Computed values

- AlInNSb (P3m1), (11-20) slab, 5.8 Å thick layer: DFT-PBEsol surface energy 0.4 J/m2
- AuAg<sub>3</sub> intermetallic (R-3m), (11-20) slab, 8.6 Å thick layer: PET-OMat-S (machine-learned potential) surface energy 0.8 J/m2
- fluorite-type CoSi<sub>2</sub>, (110) slab, 11.4 Å thick layer: DFT-PBE surface energy 1.7 J/m2
- lithium barium gallium phosphide (LiBaGaP<sub>2</sub>) (I-4m2), (100) slab, 6.0 Å thick layer: MACE-MPA-0 (machine-learned potential) surface energy 0.8 J/m2